Calculated properties

Calculations on O interstitial near the amorphous HfO2/amorphous In2O3 interface (1.1 Å into the amorphous In2O3 from interface 2, bonded to 2 In + 1 O at charge +2, bonded to 1 Hf + 3 In at charge -2) with TASK (remark: one site in one model; the glass itself may hold the carrier; includes a wider rearrangement of the stack; the defect moves or rebonds away from this site; not converged with the cell's size; the same calculation in HSE06 missed its lab check) yield a (0/-2) charge transition level above the VBM of amorphous In2O3 of 0.93 eV.